DFT results

1. GaN(10-10) with 1 ML of NH2 on Ga and 1 ML of H on N (1 ML = one per top-layer atom of that element), surface Ga atom (bonded to 3 N, and to O of the adsorbate; 1.8 Å below the adsorbate-free surface's top heavy atom) beside reacted atomic O (turned into H2NO (with NH2 from the slab, on Ga)), coverage 1.01 per nm²: PBEsol ΔSCF on r²SCAN+rVV10 geometries (remark: its lab check passed, but had no case like this; its calibration, in a metal, may not carry over; other products may be lower) Ga 2p3/2 binding energy (referenced to the vacuum level of the adsorbate-free surface, calibrated to one measured line) 1121.01 eV
2. bare β-Ga2O3 (010) surface, surface Ga atom (bonded to 3 O, and to C of the adsorbate; 0.1 Å above the adsorbate-free surface's top heavy atom; one of 2 alike) beside reacted AlEt3 (split into C4H10Al (on Ga and O) and C2H5 (on Ga)), coverage 0.73 per nm²: r²SCAN ΔSCF on r²SCAN+rVV10 geometries (remark: its lab check passed, but had no case like this; the surface is metastable, as it has a lower form; its calibration, in a metal, may not carry over; other products may be lower) Ga 2p3/2 binding energy (referenced to the vacuum level of the adsorbate-free surface, calibrated to one measured line) 1122.80 eV
3. clean GaAs(110) slab, surface Ga atom (bonded to 3 As, and to S of the adsorbate; 0.2 Å below the adsorbate-free surface's top heavy atom) beside the adsorbed product of the step H2S → SH* + H* (H2S dissociates at a bond to H), coverage 0.74 per nm²: r²SCAN ΔSCF on r²SCAN+rVV10 geometries (remark: its lab check passed, but had no case like this; its calibration, in a metal, may not carry over; the product may have lower forms) Ga 2p3/2 binding energy (referenced to the vacuum level of the adsorbate-free surface, calibrated to one measured line) 1121.75 eV